Simulation summary

rVV10 predicts that VHfS<sub>2</sub>Se<sub>2</sub> [C2/m, no. 12] has a DOS near E<sub>F</sub> (about ±0.2 eV) of 0.469 states/eV per atom, a spin polarization near the Fermi level of 83.40 %, a G<sub>Hill</sub> of 23.83 GPa, a VRH Young's modulus of 59.63 GPa, a maximum spin magnetic moment on a single atom of 1.143 Bohr magnetons and a VRH Poisson's ratio of 0.251.
PET-MAD-S 1.6 (machine-learned potential) gives a neutral Al monovacancy (VAl) in AlTi<sub>5</sub>Sb<sub>2</sub> [C2/c, no. 15] (32-atom cell, from the pure elements) a ΔE<sub>f</sub> of 3.11 eV.
PBEsol predicts that RuTa<sub>11</sub> [Immm, no. 71] (remark: without LO-TO splitting) has an ω<sub>max</sub>(Γ) of 184 cm^-1.
HSEsol predicts that the (110) surface of Ca3MgIn4 [P4/mmm] (7.9 Å film) (remark: doubtful: the cell's symmetry or starting geometry may have kept it from a lower structure) has a workfunction of 3.54 eV.
r²SCAN gives a P dopant on a C site (PC) (site 1 of 2) in Nb<sub>2</sub>TaC<sub>3</sub> [C2/m, no. 12] (1 in 18) a ΔE<sub>sub</sub> of 1.68 eV.
r2SCAN+SOC gives the (110) surface of VMo3 [Fm-3m] (4.4 Å film) a workfunction of 4.53 eV.
r2SCAN+rVV10 gives a Pt dopant on a Ni site (PtNi) in Sn<sub>2</sub>Ni<sub>4</sub>Ca [I4/mcm, no. 140] (1 in 16) a DOS near E<sub>F</sub> (about ±0.4 eV) of 0.630 states/eV per atom.
HSE06 gives S substituting for As in Pb2AsI [R3m] (1 in 7) a DOS near E<sub>F</sub> (about ±0.4 eV) of 0.182 states/eV per atom.